DFT results

| compound | space group | case | theory | result | observed |
|---|---|---|---|---|---|
| La2AgMg | Amm2 | - | DFT-PBEsol | lowest optical phonon at the zone centre (negative if imaginary) 64.94 cm⁻¹ | - |
| LaZr2N3 | I4/mmm, no. 139 | - | MACE-MPA-0 (machine-learned potential) | lowest optical phonon at the zone centre (negative if imaginary) -126.6 cm⁻¹ | - |
| ScMnNiPt | F-43m | - | DFT-PBEsol | lowest optical phonon at the zone centre (negative if imaginary) 99.39 cm⁻¹ | - |
| Rb4ClBr3 | Pm-3m | +1.2% uniaxial strain along [110] | DFT (r2SCAN) | lowest optical phonon at the zone centre (negative if imaginary) 31.63 cm⁻¹ | - |
| MgLiCuZn | F-43m | - | PET-MAD-S 1.6 (machine-learned potential) | lowest optical phonon at the zone centre (negative if imaginary) 86.94 cm⁻¹ | - |
| Na2CsNbO4 | I-42m | - | GAM | lowest optical phonon at the zone centre (negative if imaginary) 89.70 cm⁻¹; mean electronic relative permittivity 2.830; long-wavelength refractive index (mean over directions) 1.682; birefringence (extraordinary less ordinary index) 0.008 | - |
| Mo2Cu | I4/mmm | - | DFT-PBEsol | lowest optical phonon at the zone centre (negative if imaginary) 181.5 cm⁻¹; resistivity from phonons at 300 K (in the basal plane) 53.76 μΩ cm; resistivity from phonons at 300 K (along c) 44.71 μΩ cm; electron-phonon coupling constant λ 0.958; electrons' mean free path at 300 K 2.133 nm | - |
| BeO | P63/m | at 1.5 GPa | DFT-PBEsol | lowest optical phonon at the zone centre (negative if imaginary) 236.7 cm⁻¹; mean lattice thermal conductivity at 300 K 91.80 W/(m K); lattice thermal conductivity across the c axis at 300 K 61.24 W/(m K); lattice thermal conductivity along the c axis at 300 K 152.9 W/(m K); mean lattice thermal conductivity at 300 K with a single isotope of each element 92.09 W/(m K) | BeO (P63mc) at ambient pressure: thermal conductivity 220 W/(m K); BeO (bromellite, P63mc) at ambient pressure: thermal conductivity 370 W/(m K) (in the basal plane) |
| ZnNbF6 | P312, no. 149 | - | DFT (r2SCAN) | lowest optical phonon at the zone centre (negative if imaginary) 95.60 cm⁻¹ | - |
| NbPd2 | Immm | -1% biaxial strain in the (100) plane | PET-OMat-S (machine-learned potential) | lowest optical phonon at the zone centre (negative if imaginary) 131.4 cm⁻¹ | - |
| zinc-blende AlP | F-43m, no. 216 | +2% uniaxial strain along [110] | DFT (r2SCAN) | lowest optical phonon at the zone centre (negative if imaginary) 431.7 cm⁻¹; mean lattice thermal conductivity at 300 K 106.0 W/(m K); mean lattice thermal conductivity at 300 K with a single isotope of each element 106.0 W/(m K) | unstrained AlP (zincblende, F-43m): thermal conductivity 90 W/(m K) (298 K) |
| cubic BN | - | +3.6% uniaxial strain along [001] | non-SCC DFTB (tight binding) | lowest optical phonon at the zone centre (negative if imaginary) 774.1 cm⁻¹ | - |
| BaCaF2 | R-3m, no. 166 | +1.6% uniaxial strain along [11-20] | SevenNet-l3i5+D3(BJ) (machine-learned potential) | lowest optical phonon at the zone centre (negative if imaginary) 89.44 cm⁻¹ | - |
| PdSn2 | Fm-3m, no. 225 | +3% uniaxial strain along [001], other dimensions held | PET-OMAD-S (machine-learned potential) | lowest optical phonon at the zone centre (negative if imaginary) 113.2 cm⁻¹ | - |
| BaAu2SiTe3Se | P1, no. 1 | +1.6% uniaxial strain along [100] | DFT (r2SCAN) | lowest optical phonon at the zone centre (negative if imaginary) 17.99 cm⁻¹ | - |
| Hf3N4 | C2/m, no. 12 | -1.5% biaxial strain in the (001) plane | DFT (r2SCAN) | lowest optical phonon at the zone centre (negative if imaginary) 96.99 cm⁻¹ | - |